Calculated properties

We ran r²SCAN on a gallium vacancy near the interface of SiO2 with the two polar faces of GaN (Ga-face GaN(0001)/SiO2, interface no. 1, 3.3 Å on the GaN side) (remark: one site in one model; the defect moves or rebonds away from this site; the same calculation in HSE06 missed its lab check) and found that its ε(+3/+2) − E_VBM, GaN is 0.37 eV, its ε(+3/0) − E_VBM, GaN is 0.17 eV and its ε(+2/0) − E_VBM, GaN is 0.07 eV.
We ran r²SCAN on an O vacancy with added 2 H near the interface of Al2O3 on GaN(0001) (1.1 Å into the amorphous Al2O3 from interface 1, the Ga face, (0001), of GaN against Al2O3) (remark: one site in one model; a metastable level in HSE06; the passivant doesn't stay bonded at the defect; includes a wider rearrangement of the stack; the same calculation in HSE06 missed its lab check) and found that its ε(+4/+3) − E_VBM, GaN is 1.18 eV.